Computed values

According to r2SCAN+rVV10, the reaction Si-Si + H2S → Si-SH + H-Si of one molecule with one Si-Si bond in silicon (amorphous, hydrogenated, 10 at.% H, cell formula H₁₂Si₁₀₈) (at one 2.36 Å bond picked as typical, with the attacked Si bonded to 4 Si, and the leaving Si to 4 Si at angles of 88°, 102° and 111° to the bond, at the transition state) (remark: a learned potential made the glass; other bonds change too) has an imaginary-mode wavenumber with the rest of the host held rigid of 595 cm⁻¹, a distance between the attacked and leaving Si atoms of 2.49 Å, a Si–S distance (attacked atom to the molecule's S) of 2.79 Å, a d(S_molecule–H_transferred) of 1.88 Å and a leaving Si–transferred H separation of 1.77 Å.

According to HSE06 on r2SCAN geometries, a Ga atom (bonded to 4 O; 3.53 Å from the defect) at an O vacancy holding one H (charge +1; as H on metal; the missing O was bonded to 1 Ga and 3 Zn; nearest metals Zn at 1.8 Å, Zn at 2.0 Å, Zn at 2.3 Å, Ga at 2.9 Å and Zn at 3.4 Å) in amorphous oxide with a metal composition of In:Ga:Zn = 2:1:3 (remark: such values missed their lab check; a learned potential made the glass) has a C_Q(⁷¹Ga) of 5.5 MHz.

At the HSE level, an N dangling bond (backed by three Ga) near the interface of HfO2 on GaN(0001) (1.1 Å into the GaN from interface 2, the N face, (000-1), of GaN against HfO2, total charge +1, reaction: N-H + H on an anion → bare N + H2) (remark: one path at one site in one model; the bonds that change differ from those named; may include a change elsewhere in the stack; not checked against measurements) shows a relative IS energy (reference: neutral dangling bond alone + H₂ gas + hole at Ev of GaN) of -4.54 eV.

According to r²SCAN, interstitial Ag at the Te core of the Frank partial of interstitial type in CdTe in F-43m (Burgers vector 1/3⟨111⟩, line along ⟨110⟩, fault plane (111), lowest core structure found, one defect per 18.5 Å of line) has a shortest bond length of Ag at the dislocation core in the +1 charge state of 2.70 Å, a Löwdin charge on Ag at the dislocation core in charge state +1 of 0.48 e, a distance of the lowest-energy site from the dislocation core centre, charge state +1 of 1.8 Å and an excess Voronoi volume, in the undecorated dislocation core, of the lowest-energy site for defect charge +1 of 6.9 %.

According to RPBE//r2SCAN+rVV10, the reaction Si-H* + Mn(EtCp)2 → Si-Mn(EtCp)* + EtCpH (ligand exchange on a hydrogen-ended surface) on H-passivated Si(100)-(2×1), each dimer atom bonded to one H (A = 1.18 nm² per surface cell) (remark: not checked against measurements; the gas's spin state is unsure) has an E_ads before reaction (negative = bound) of -0.38 eV and an E_rxn (separated products vs. separated reactants) of 0.12 eV.

At the r²SCAN level, an O atom (bonded to 3 In; 3.21 Å from the defect) at an O vacancy with one H 4.1 Å away (charge +1; as H on metal; the missing O was bonded to 4 In; the metals nearest to the vacant site are In at 2.2 Å, In at 2.3 Å, In at 2.5 Å, In at 2.7 Å and Zn at 2.9 Å) in In-Zn-O in the amorphous phase (In:Zn at. ratio 5:1) (remark: not checked against measurements; a learned potential made the glass; without the cell's charged background, about 0.2 eV higher per unit of positive charge; with the core hole its sign may differ) shows a ΔEB(O 1s, initial state) with respect to the pristine-film O average of -0.05 eV and an initial-state ΔBE(O 1s) vs. the same atom without the defect of 0.01 eV.

According to r²SCAN, Si on N's site in Ta4N3 in I4/mmm (vacancy-ordered rock-salt structure, the lowest of the inequivalent sites) has a Bader charge on Si of -1.32 e, a Si magnetic moment of 0 μ_B, a defect relaxation volume of 12.5 Å3 and a minimum Si-Ta distance of 2.37 Å.

At the PBEsol ΔSCF on r2SCAN geometries level, La on Zr's site next to a vacancy of O in HfZrO4 in Pc (polar orthorhombic phase, Hf and Zr in alternate (001) planes, charge -1, on the O site with 2 Zr at 2.04 to 2.16 Å and 1 Hf at 2.13 Å, atom: Hf with 6 O at 2.05 to 2.26 Å, 2.2 Å from the defect) (remark: such values missed their lab check, which had only other elements; the frozen core may make Hf's shifts 10 to 20% too large) shows a change in hafnium 4f binding energy from its perfect-crystal value of -0.88 eV.

According to r²SCAN, an O atom (bonded to 3 In and 1 Zn; 3.08 Å from the defect) at an O vacancy (charge +2; the missing O was bonded to 2 In, 1 Ga and 1 Zn; nearest metals In at 2.4 Å, In at 2.5 Å, Ga at 2.6 Å, Zn at 2.9 Å and Zn at 3.0 Å) in amorphous oxide with a metal composition of In:Ga:Zn = 3:2:1 (remark: such values missed their lab check; a learned potential made the glass; the sign means little, as η is near 1) has an oxygen-17 quadrupolar coupling C_Q of -3.74 MHz and a ηQ of 0.94.

According to r2SCAN+rVV10, the reaction O-H* + GaMe3 → O-GaMe2* + CH4 (first ligand exchange) on hydroxylated wurtzite ZnO(101̄0) with 3.0 singly coordinated (terminal) OH, 3.0 bridging OH and 3.0 H₂O per nm² (A = 1.34 nm² per surface cell) (remark: this method missed its lab check on barriers) has a transition-state energy relative to the adsorbed state of 0.69 eV, a transition-state energy relative to the separated reactants of -0.36 eV, a reverse barrier height with respect to the products in their adsorbed state of 2.03 eV and an energetic span of the reaction path, desorption included (largest rise from any state to a later one) of 0.69 eV.

At the RPBE on rescaled r2SCAN geometries level, the Al_Mo–P_Mo defect pair in cubic Mo in Im3̄m, cubic (supercell, N_sites = 108) (remark: the same calculation in r2SCAN missed its lab check on indium's pairs in Cu and Ag; may not be converged with the k-mesh) shows an Eb of the most stable configuration found (Eb > 0 for attraction) of 0.023 eV.

At the GGA-PBEsol level, diffusion of the pair of substitutional B and a vacancy on Si sites along the (112)[1-10] symmetric tilt grain boundary in C11b MoSi2 (remark: not checked against measurements) shows a defect segregation energy with respect to bulk MoSi₂ (negative = bound) of -3.24 eV.